Simulation summary

HfZr3 in #25, neutral C_i defect, Zr-rich limit, 32-atom supercell by r²SCAN → defect formation energy -2.04 eV
KPO2H2 in #15, neutral V_H defect, 24-atom supercell, referenced to the pure elements by r2SCAN+D3(BJ)-ATM → defect formation energy 1.47 eV
CaSO4 (anhydrous calcium sulfate) in #88, neutral O_i defect, 24-atom supercell, referenced to the pure elements by MACE-MPA-0 (machine-learned potential) → defect formation energy 2.14 eV
Mg3In2SnO8 in Cm, neutral Mg-on-In antisite (site 1 of 2), 28-atom cell, from the pure elements by optB86b-vdW (remark: doubtful: it includes the strain energy of another functional's geometry) → defect formation energy -0.33 eV
RbK3Ag2Sb2 in #6, neutral Sb_Ag defect, 32-atom supercell, referenced to the pure elements by SevenNet-0 (machine-learned potential) → defect formation energy 0.08 eV
CaSb in P-62m, neutral Ca vacancy (site 2 of 2), 36-atom cell, Sb-rich by SevenNet-0 (machine-learned potential) (remark: doubtful) → defect formation energy 1.13 eV
PuPt2 in Fd-3m, neutral Pu vacancy, 24-atom cell, Pt-rich by r²SCAN (remark: doubtful: it includes the strain energy of another functional's geometry) → defect formation energy -1.34 eV
SnGe3Te4 in #6, neutral H_i defect, 32-atom supercell, referenced to the pure elements by HSE (remark: doubtful: it includes the strain energy of another functional's geometry) → defect formation energy 1.17 eV
PdNb2Se6 in #12, neutral V_Se defect (site 1 of 3), 45-atom supercell, referenced to the pure elements by PET-MAD-S 1.6 (machine-learned potential) (remark: doubtful: it includes the strain energy of another functional's geometry) → defect formation energy 2.05 eV
V5Ru6Si in #65, neutral v_V defect (next to 8 Ru and 6 V), 36-atom supercell, referenced to the pure elements by r2SCAN+SOC → defect formation energy 1.29 eV
Hf2CrRh in P4/mmm, neutral Hf vacancy, 32-atom cell, from the pure elements by r²SCAN → defect formation energy 3.16 eV
BaIrRhB2 in #119, neutral H_i defect, 25-atom supercell, referenced to the pure elements by r²SCAN → defect formation energy -0.59 eV